Calculated properties

With r2SCAN+U, we obtain for CaIn2CrF6 (Pmmn) an effective mass of electrons of 0.61 mₑ.
With hybrid DFT (HSE06), we obtain for orthorhombic BaY2CrN4 (Cmcm, No. 63) a calculated VBM–CBM gap of 0.80 eV.